First-principles data

formula & symmetry & system & functional & result \\
\hline
monoclinic Br1 Cl1 O1 V1 & No. 5 & - & r²SCAN+rVV10 & density 3.80 g/cm³; energy above competing phases 1 meV/atom; cohesive energy 4.46 eV/atom \\
monoclinic Hg1 Pd2 Pt2 S5 & No. 15 & - & r²SCAN+rVV10 & volume 19.3 Å³ per atom \\
Chevrel phase LiMo$_6$Se$_8$ & No. 148 & - & r2SCAN meta-GGA & root-mean-square Fermi velocity 1.50 10⁵ m/s; ratio of the highest to the lowest plasma frequency 1.19 \\
orthorhombic Ga1 Ge1 Lu1 & No. 63 & element: Ge & PBEsol, harmonic & lowest optical phonon at Γ (negative if imaginary) by PBEsol 56 cm⁻¹; highest phonon at Γ without the LO shift by PBEsol 201 cm⁻¹; lowest phonon among the waves that double the cell (negative if imaginary) by PBEsol 48 cm⁻¹; most imaginary phonon (negative, or 0 if there is none) by PBEsol 0 cm⁻¹; top of the phonon spectrum by PBEsol 203 cm⁻¹; mean phonon frequency by PBEsol 127 cm⁻¹ \\